* a regular Hf atom (as a self-trapping site) near the interface of HfO2/SiO2 on Si(001), 0.7 Å into the amorphous SiO2 from interface 2, the first interface of SiO2 with HfO2, at a site bonded to 5 O, Fermi level at the VBM of Si: DFT-r2SCAN (remark: one site in one model; not checked against measurements) formation energy of the 0 charge state from the as-built neutral site 0.00 eV
* unbroken Si–Si bond near the interface of SiO2 with relaxed Si0.5Ge0.5(001), 0.7 Å into the Si0.5Ge0.5 from interface 2, at a site bonded to 1 Ge + 1 O + 2 Si, Fermi level at the VBM of Si0.5Ge0.5: HISS (remark: one site in one model; not checked against measurements) formation energy of the 0 charge state from the as-built neutral site 0.00 eV
* regular O atom (as a self-trapping site) near the interface of amorphous Al2O3 on amorphous InGa3Zn2O8, 0.1 Å into the amorphous InGa3Zn2O8 from interface 1, at a site bonded to 1 Al + 1 Ga, Fermi level at the VBM of amorphous InGa3Zn2O8: DFT-HSE06 (remark: one site in one model; not checked against measurements) formation energy of the 0 charge state from the as-built neutral site 0.00 eV
* regular Si atom (as a self-trapping site) near the interface of HfO2/SiO2 on Si0.75Ge0.25(001) strained to Si, 2.4 Å into the amorphous SiO2 from interface 1, the upper (001) face of Si0.75Ge0.25 against SiO2, at a site bonded to 4 O, Fermi level at the VBM of Si0.75Ge0.25: DFT-HSE06 (remark: one site in one model; not checked against measurements) formation energy of the 0 charge state from the as-built neutral site 0.00 eV
* regular Si atom (as a self-trapping site) near the interface of SiO2 on Si(001) (model 4), 1.9 Å into the amorphous SiO2 from interface 1, at a site bonded to 4 O, Fermi level at the VBM of Si: DFT-HSE06 (remark: one site in one model; not checked against measurements) formation energy of the 0 charge state from the as-built neutral site 0.00 eV
* a regular O atom (as a self-trapping site) near the interface of amorphous HfO2 on amorphous SiO2, 0.6 Å into the amorphous HfO2 from interface 2, at a site bonded to 1 Hf + 1 Si, Fermi level at the VBM of amorphous HfO2: DFT-HSE06 (remark: one site in one model; not checked against measurements) formation energy of the +1 charge state from the as-built neutral site -0.21 eV, formation energy of the 0 charge state from the as-built neutral site 0.00 eV